formula & space group & system & functional & remark & result \\
\hline
4H-SiC & P63mc & Be on C's site, 4H polytype, charge +3, spin 1/2, on the quasi-cubic site of C, about C1 symmetry, nucleus: Si with 3 C at 1.84 to 1.93 Å and 1 Be at 2.37 Å, 3.15 Å from the atom with the most spin & HSE06 hybrid DFT & - & net spin on the atom (in its Voronoi cell) 0.088 electrons; net s spin on the atom (in its PAW sphere) 0.005 electrons; net p spin on the atom (in its PAW sphere) 0.018 electrons; net d spin on the atom (in its PAW sphere) 0.007 electrons \\
amorphous In-Ga-O with In:Ga = 1:2 & - & O atom (bonded to 3 Ga at 1.85 to 1.96 Å) (the higher in coupling of 2 such), pristine, quenched model 4 & LAK on r2SCAN geometries & such values missed their lab check; a learned potential made the glass & quadrupole coupling C_Q of ¹⁷O 5.35 MHz \\
a-In–Ga–Zn–O with cation ratio In:Ga:Zn = 3:2:1 & - & O atom (bonded to 3 In; 3.19 Å from the defect) at an O vacancy (charge +2; the missing O was bonded to 1 In and 2 Ga; nearest metals Ga at 1.9 Å, Ga at 2.1 Å, In at 2.1 Å, In at 3.3 Å and Ga at 3.5 Å) & r2SCAN meta-GGA & not checked against measurements; a learned potential made the glass; includes a lasting rearrangement of the glass; without the cell's charged background, about 0.2 eV higher per unit of positive charge; with the core hole its sign may differ & initial-state O 1s binding-energy shift (relative to its element's mean in the defect-free film) -0.01 eV; initial-state O 1s binding-energy shift (relative to the same atom without the defect) 0.20 eV \\
H-terminated Si(110) (one H per surface Si atom) & - & etch step (*Si)(*SiH)SiI2 + I2(g) → (*Si)SiI3 + *SiHI (I2 breaking the Si-Si chain bond; once the site has reacted with 1 HI), cell area 1.25 nm² & RPBE//r2SCAN+rVV10 & not checked against measurements; other bonds change too & reaction energy (from the separated reactants to the product) -2.55 eV \\
amorphous organosilicate dielectric (SiCOH) containing one -CH3 group per silicon atom (simulated as Si22C22O33H66) & - & reaction Si-O + H2S → Si-SH + H-O of one molecule with one Si-O bond, at one 1.65 Å bond in a bridge with Si–O–Si angle 128°, chosen for an energetically low product, nearest neighbours 3 O and 1 C for the attacked Si and 2 Si for the leaving O & rev-vdW-DF2 on r2SCAN+rVV10 geometries & barely checked against measurements; the glass is a bond-switching model; probably about 0.2 eV too low, to judge by coupled cluster on molecules & transition-state energy (relative to the free gas and the empty glass) 1.61 eV; activation barrier (from the molecule's lowest state beside the bond) 1.79 eV \\
decomposition of surface-bound RuOF4 to surface-bound RuF4 and O on Ru(0001) already carrying 9.8 O adatoms per nm² & - & supercell area of 1.02 nm² & RPBE//rev-vdW-DF2 & the layer rearranges into a higher form than its reference, and a lower one may exist & activation barrier from the adsorbed reactant 0.59 eV \\
aqueous conversion of [Zr(C2H3O2)2(OH)3]⁻ (distorted pentagonal bipyramidal, singlet, ligand bound by 4 carboxyl O) to [Zr(C2H3O2)2(OH)3(H2O)]⁻ (octahedral, singlet, ligand bound by 2 carboxyl O) & - & balanced by liquid water; ligand, in any protonation state: acetate & r2SCAN-D4/SMD//B3LYP-D4 with no outer waters & not checked against measurements & standard Gibbs energy change at 25 °C -0.9 kJ/mol \\
iridium & Fm-3m & copper as a solute on the (111) face, Cu adatom attached to the close-packed B-type step (triangular microfacet) of unreconstructed vicinal (332), terrace width 12.5 Å, one Cu per 8.1 Å of step & DFT (PBEsol) & - & height above the unrelaxed step edge -0.21 Å; offset from the unrelaxed step edge towards the lower terrace 2.15 Å; shortest Cu-Ir distance 2.46 Å \\
the aqueous cleavage of the Si-N bond of SiF3-NHSiH3 (a cluster model of silicon nitride) by water & - & 4 further explicit waters, in pure water, associative path & ωB97M-V/C-PCM//B3LYP-D4 & this method missed its lab check; the change with temperature is unreliable; rough, as its top isn't a saddle; ωB97M-V's Si-N barriers are far below those from measured etch rates & log10 of the Eyring rate per bond in s⁻¹ (80 °C, in pure water) 6.9; log10 of the Eyring rate per bond in s⁻¹ (160 °C, in pure water) 6.4 \\
pristine (-111) facet of m-ZrO2 & - & O atom (in C9H21O3Ti; bonded to C and Ti, and to Zr of the surface; one of 2 alike) of reacted Ti(OiPr)4 (split into C9H21O3Ti (on O and Zr) and C3H7O (on Zr)), coverage 0.56 × 10¹⁴ cm⁻² & PBEsol ΔSCF on r2SCAN+rVV10 geometries & not checked against measurements; other products may be lower & core-level O 1s binding-energy shift (relative to O bonded to C and Ti in gaseous Ti(OiPr)4) 0.37 eV \\
amorphous SiO2 with a surface OH density of 4.1 nm⁻² & - & reaction O-H* + SiH3(NiPr2) → O-SiH2(NiPr2)* + H2 (first ligand exchange), cell area 1.45 nm² & RPBE//r2SCAN+rVV10 & not checked against measurements; one patch of a glass that a learned potential made & adsorption energy before reaction (negative if bound) 0.29 eV \\
non-crystalline Al2O3 layer over a non-crystalline SiO2 underlayer & - & O atom (bonded to 3 Al at 1.83 to 1.86 Å; 2.4 Å from the defect's centre; 4.7 Å into the amorphous Al2O3 from the interface) at an O vacancy (charge 0; 3.7 Å into the amorphous Al2O3 from the interface) in a stack & HSE06 ΔSCF & atoms' shifts narrowly missed their lab check; one small model of the interface & core-level O 1s binding-energy shift (relative to the mean line inside the amorphous Al2O3 without the defect) -0.29 eV \\
Ti & P63/mmc & Cr on Ti's site & r2SCAN meta-GGA & - & magnetic moment of Cr 3.17 μB; shortest Cr-Ti distance 2.84 Å \\
wurtzite GaN & P63mc & Be on Ga's site next to Ca on Ga's site, charge -1, spin 1/2, about C1 symmetry, nucleus: Ga with 4 N at 1.94 to 1.96 Å, 3.25 Å from the atom with the most spin & HSE06 hybrid DFT & the isotropic part lacks core polarization & principal ⁶⁹Ga hyperfine value (smallest in size) -10.8 MHz; principal ⁶⁹Ga hyperfine value (middle in size) -12.5 MHz; principal ⁶⁹Ga hyperfine value (largest in size) -13.2 MHz \\
clean Si(001)-2x1 with its in-plane lattice constant changed by +3.0% & - & neutral S atom on Si's site, 2.51 nm² supercell & HSE06-D3(BJ)//r2SCAN+rVV10 & r2SCAN+rVV10 missed its lab check; a bare dimer is flat rather than buckled in some state; includes a rearrangement of the surface; its electronic state is in doubt; on this stretched face a flat dimer may be lower; the dopant has lost some of that site's bonds; the reference's carrier lies at the surface, so it depends on that one's depth & segregation energy from the ninth atomic layer to the second atomic layer (negative if favourable) -1.27 eV; segregation energy from the ninth atomic layer to the third atomic layer (between the dimer rows) (negative if favourable) -0.21 eV; segregation energy from the ninth atomic layer to the fourth atomic layer (under a dimer row) (negative if favourable) -1.75 eV \\
low-density a-InGaZnO4 (ρ = 5.24 g/cm³) & - & metal atom (of those within 4 Å) whose 1s level changes most at an O vacancy (charge +2) & LAK ΔSCF on r2SCAN geometries & not checked against measurements; a learned potential made the glass; without the cell's charged background, about 0.2 eV higher per unit of positive charge; some sites include a lasting rearrangement of the glass & core-level Ga 2p binding-energy shift (relative to its element's mean in the defect-free film, mean over 8 sites where that is Ga) 0.50 eV; core-level Ga 2p binding-energy shift (relative to its element's mean in the defect-free film, lowest of 8 sites where that is Ga) -0.57 eV; core-level Ga 2p binding-energy shift (relative to its element's mean in the defect-free film, highest of 8 sites where that is Ga) 1.60 eV \\
non-crystalline HfO2 layer over a non-crystalline In2O3 underlayer & - & O atom (bonded to 3 In at 2.04 to 2.11 Å; 2.9 Å from the defect's centre; 3.2 Å into the amorphous In2O3 from the interface) at an In vacancy with added 3 H (charge 0; 3.4 Å into the amorphous In2O3 from the interface) in a stack & HSE06 ΔSCF & atoms' shifts narrowly missed their lab check; one small model of the interface; includes a wider rearrangement of the stack & core-level O 1s binding-energy shift (relative to the same atom without the defect) -0.15 eV \\
wurtzite Al0.67Sc0.33N with 4.17% Mg and 4.17% Ti on the cation sublattice & - & zero stress, single Al28Sc16Ti2Mg2N48 SQS, homogeneous polarization switching via the nonpolar h-BN-like phase & r2SCAN+rVV10 & - & volume per cation site (at the transition state) 22.38 Å³; c/a ratio (at the transition state) 1.304; calculated band gap (at the transition state) 1.66 eV \\
Al(C2H5)2Cl at Al-terminated ZrAl3(110) (D0₂₃ phase) & - & - & r2SCAN+rVV10//rev-vdW-DF2 & the same calculation in rev-vdW-DF2 missed its lab check; some starts fell apart, so it may be short-lived & adsorption energy (negative if bound) -1.77 eV; formation energy (against Al(s), CH4(g), HCl(g) and H2(g)) 0.25 eV \\
TiSi2 & Cmcm & Re on Si's site, the lowest of the inequivalent sites, rich limits set by the pure elements or spontaneous vacancies, ignoring other compounds & r2SCAN meta-GGA & not checked against measurements & solution energy (Ti-rich, Re from bulk Re) 0.57 eV; solution energy (Si-rich, Re from bulk Re) 1.27 eV \\
otherwise clean (11-20)-oriented InN surface & - & reaction NH3(g) + C2H5* → NH2* + C2H6(g) (exchange with a surface group; the molecule's H atom bonds to the surface group's C atom, and the rest of the molecule stays on the surface) at a surface In atom, H* on an N next to the site, 1.40 nm² cell & r2SCAN+rVV10 & - & zero-point correction to the activation barrier (from the adsorbed state) -0.17 eV; zero-point correction to the transition-state energy (relative to the separated reactants) -0.06 eV; zero-point correction to the adsorption energy before reaction 0.11 eV; zero-point correction to the reaction energy (from the separated reactants to the separated products) 0.03 eV \\
zinc-blende GaAs & F-43m & Si on As's site next to interstitial Li, charge 0, C3v symmetry & PBEsol at r2SCAN's lattice & - & bond length Li-Si (at the defect, 64-site cell, one k-point) 2.472 Å; mean distance from Si to 4 Ga neighbours (for the defect's Si, 64-site cell, one k-point) 2.403 Å \\
Mn at the Σ9 (114)[1-10] symmetric tilt grain boundary in fcc Rh & - & substituting for Rh, 0.82 solute atoms per nm² & LDA + Landauer transport & the same calculation in r2SCAN missed its lab check on pure metals' clean boundaries; what a magnetic solute adds depends strongly on the functional; may not be converged & specific resistance of one spin channel alone (spin up) 0.896 fΩ m²; specific resistance of one spin channel alone (spin down) 0.919 fΩ m² \\
trigonally bonded (sp²) a-BN & - & reaction B-N + H2S → B-SH + H-N of one molecule with one B-N bond, product of attack at the B of one BN3 unit, on a typical 1.46 Å bond whose leaving N was shared by 3 B at 121° and 129° to it & r2SCAN+rVV10 & the glass is a bond-switching model & Bader charge of the attacked B 2.14 e; Bader charge of the leaving N -1.92 e; Bader charge of the molecule's S -0.59 e; Bader charge of the transferred H 0.40 e \\